Computed values

Rb2KCmF6 [No. 14] was studied in r²SCAN, where its electrons per atom (filled shells, Cm 5f) equals 7.1, its band centre from the valence band top (filled shells, Cm 5f) equals -0.42 eV, its electrons per atom (filled shells, F 2p) equals 5.7 and its band centre from the valence band top (filled shells, F 2p) equals -3.27 eV.

Within r²SCAN, La4InSnO [Cmcm] is found to have an electrons per atom (filled shells, O 2p) of 4.7 and a band centre from the Fermi level (filled shells, O 2p) of -5.28 eV.

Within r2SCAN+rVV10, Y6GeTe2Se3 [C2/m] is found to have an electrons per atom (filled shells, Y 4d) of 2.1, an electrons per atom (filled shells, Ge 4s) of 1.3, a band centre from the Fermi level (filled shells, Ge 4s) of -8.74 eV, an electrons per atom (filled shells, Ge 4p) of 3.2, a band centre from the Fermi level (filled shells, Ge 4p) of -2.25 eV and an electrons per atom (filled shells, Te 5s) of 1.6.

KInZrBr6 [P-31c] was studied in r2SCAN+rVV10, where its electrons per atom (filled shells, K 3p) equals 6.0, its band centre from the valence band top (filled shells, K 3p) equals -12.97 eV, its electrons per atom (filled shells, In 5s) equals 1.9, its band centre from the valence band top (filled shells, In 5s) equals -2.03 eV, its electrons per atom (filled shells, In 5p) equals 0.8 and its electrons per atom (filled shells, Zr 4d) equals 2.5.

C5H10ClN3 [No. 14] was studied in r2SCAN+rVV10, where its electrons per atom (filled shells, C 2p) equals 2.8, its band centre from the valence band top (filled shells, C 2p) equals -5.19 eV, its electrons per atom (filled shells, H 1s) equals 0.6, its band centre from the valence band top (filled shells, H 1s) equals -6.44 eV, its electrons per atom (filled shells, N 2p) equals 3.7 and its band centre from the valence band top (filled shells, N 2p) equals -5.82 eV.

Within r²SCAN, Zr3Nb2Sn3 [No. 193] is found to have an electrons per atom (filled shells, Zr 4d) of 3.1, a band centre from the Fermi level (filled shells, Zr 4d) of -1.89 eV, an electrons per atom (filled shells, Nb 4d) of 4.4, a band centre from the Fermi level (filled shells, Nb 4d) of -2.13 eV, an electrons per atom (filled shells, Sn 5s) of 1.3 and a band centre from the Fermi level (filled shells, Sn 5s) of -8.30 eV.

Within r2SCAN+U, Sr3Co2O6 [No. 5] is found to have an electrons per atom (filled shells, Co 3d) of 7.0, a band centre from the Fermi level (filled shells, Co 3d) of -4.05 eV, an electrons per atom (filled shells, O 2p) of 5.2 and a band centre from the Fermi level (filled shells, O 2p) of -2.69 eV.

FeIn2Te4 [No. 121] was studied in r2SCAN+rVV10, where its electrons per atom (filled shells, Fe 3d) equals 6.5, its band centre from the valence band top (filled shells, Fe 3d) equals -3.01 eV, its electrons per atom (filled shells, In 5s) equals 1.1, its band centre from the valence band top (filled shells, In 5s) equals -6.12 eV, its electrons per atom (filled shells, In 5p) equals 1.7 and its electrons per atom (filled shells, Te 5s) equals 1.7.

CuAl2-type FeSn2 was studied in r²SCAN, where its electrons per atom (filled shells, Fe 3d) equals 6.8, its band centre from the Fermi level (filled shells, Fe 3d) equals -2.61 eV, its electrons per atom (filled shells, Sn 5s) equals 1.5, its band centre from the Fermi level (filled shells, Sn 5s) equals -7.31 eV, its electrons per atom (filled shells, Sn 5p) equals 2.6 and its band centre from the Fermi level (filled shells, Sn 5p) equals -3.83 eV.

Ba2NiUO6 [No. 225] was studied in r2SCAN+U, where its electrons per atom (filled shells, U 5f) equals 2.5, its band centre from the valence band top (filled shells, U 5f) equals -2.31 eV, its electrons per atom (filled shells, O 2p) equals 4.9 and its band centre from the valence band top (filled shells, O 2p) equals -2.42 eV.

Within r²SCAN, CoPd2Se4 [No. 74] is found to have an electrons per atom (filled shells, Co 3d) of 7.7, a band centre from the Fermi level (filled shells, Co 3d) of -1.84 eV, an electrons per atom (filled shells, Pd 4d) of 8.9, a band centre from the Fermi level (filled shells, Pd 4d) of -3.34 eV, an electrons per atom (filled shells, Se 4p) of 4.3 and a band centre from the Fermi level (filled shells, Se 4p) of -3.91 eV.

Ba2Pt6AlSi [No. 166] was studied in r²SCAN, where its electrons per atom (filled shells, Si 3p) equals 3.0 and its band centre from the Fermi level (filled shells, Si 3p) equals -4.25 eV.

Within r²SCAN, LaZrSn [I4/mmm] is found to have an electrons per atom (filled shells, Sn 5s) of 1.3, a band centre from the Fermi level (filled shells, Sn 5s) of -7.28 eV, an electrons per atom (filled shells, Sn 5p) of 3.1 and a band centre from the Fermi level (filled shells, Sn 5p) of -1.92 eV.

Nb4VGe3 [I4/mcm] was studied in r²SCAN, where its electrons per atom (filled shells, Nb 4d) equals 4.3, its band centre from the Fermi level (filled shells, Nb 4d) equals -2.41 eV, its electrons per atom (filled shells, V 3d) equals 3.9, its band centre from the Fermi level (filled shells, V 3d) equals -1.76 eV, its electrons per atom (filled shells, Ge 4s) equals 1.2 and its band centre from the Fermi level (filled shells, Ge 4s) equals -9.64 eV.

Y2ZnGa [No. 123] was studied in r²SCAN, where its electrons per atom (filled shells, Y 4d) equals 2.3, its band centre from the Fermi level (filled shells, Y 4d) equals -1.86 eV, its electrons per atom (filled shells, Zn 3d) equals 9.9, its band centre from the Fermi level (filled shells, Zn 3d) equals -7.23 eV, its electrons per atom (filled shells, Ga 4s) equals 1.2 and its band centre from the Fermi level (filled shells, Ga 4s) equals -6.32 eV.

C9H16N2O6 [No. 9] was studied in r2SCAN+rVV10, where its electrons per atom (filled shells, N 2p) equals 3.8 and its band centre from the valence band top (filled shells, N 2p) equals -5.61 eV.